CClN (space group I4mm), at 3 gigapascals by r2SCAN+D3(BJ) => reciprocal of the direction-averaged inverse hole effective mass 1.201 m₀
Zn$_2$LaBiO$_6$ (space group R$\bar{3}$) by HSE06 (remark: doubtful) => reciprocal of the direction-averaged inverse hole effective mass 1.516 m₀
LaHfNbO6 (space group P312) by SCAN (remark: doubtful) => reciprocal of the direction-averaged inverse hole effective mass 1.971 m₀
PbCa$_3$S$_4$ (space group Cmmm) by r2SCAN => reciprocal of the direction-averaged inverse hole effective mass 0.695 m₀
MgLa$_2$SiO$_6$ (space group R$\bar{3}$) by PBEsol+D3 => reciprocal of the direction-averaged inverse hole effective mass 1.727 m₀
InSiTe3, sheet, +1.5% biaxial strain in its plane by PBEsol => reciprocal of the direction-averaged inverse hole effective mass 0.327 m₀, ΔE vs. the undeformed cell 3.973 meV atom⁻¹, average in-plane stress (tensile positive) 0.972 N/m
InGa$_2$B$_2$P$_5$ (space group R3m) by r2SCAN => reciprocal of the direction-averaged inverse hole effective mass 0.330 m₀
MgPbZnSe$_3$ (space group P3m1) by r2SCAN => reciprocal of the direction-averaged inverse hole effective mass 0.311 m₀
Fr$_2$AsOF$_5$ (space group I4mm), at 1.5 gigapascals by PBEsol (remark: doubtful) => reciprocal of the direction-averaged inverse hole effective mass 2.049 m₀
BiBr$_3$ (space group P2$_1$/c), uniaxial strain ε = +1% along [010] by rev-vdW-DF2 (remark: doubtful) => reciprocal of the direction-averaged inverse hole effective mass 2.612 m₀
Ne (space group Fm$\bar{3}$m) by TASK (remark: doubtful) => reciprocal of the direction-averaged inverse hole effective mass 7.037 m₀
CaZrSe3 (space group Pnma), on the lattice of SrZrSe3 by LDA => reciprocal of the direction-averaged inverse hole effective mass 0.627 m₀
C$_6$Cl$_8$O$_4$ (space group P$\bar{1}$) by LDA (remark: doubtful) => reciprocal of the direction-averaged inverse hole effective mass 4.767 m₀
Ag2YGaGeO6 (space group C2), at 6 GPa by PBEsol => reciprocal of the direction-averaged inverse hole effective mass 2.205 m₀
MgHgCd2Te4 (space group R3m), on the lattice of MgHgZn2Te4 by r2SCAN => reciprocal of the direction-averaged inverse hole effective mass 0.213 m₀
Li$_5$PTe (space group P4/mmm), at the lattice parameters of Li$_5$PSe by LDA => reciprocal of the direction-averaged inverse hole effective mass 0.416 m₀, modulus of rigidity (Hill average) 39.22 GPa, E$_{Hill}$ 96.34 GPa, elastic stiffness constant C$_{11}$ 129.8 GPa, elastic stiffness constant C$_{12}$ 0.75 GPa